Computed values

Q: What does hybrid DFT (HSE06) give for the complex formed by scandium on the zirconium site and germanium on the zirconium site in monoclinic ZrO2 (space group P21/c, #14) (charge 0, spin 1/2, about C1 symmetry, nucleus: Zr with 7 O at 2.04 to 2.33 Å, 2.17 Å from the atom with the most spin) (remark: a lower, rearranged state exists; the isotropic part is numerically unsure by about 3 MHz; the isotropic part lacks core polarization)?
A: The isotropic hyperfine parameter a for zirconium-91 is 13.5 MHz.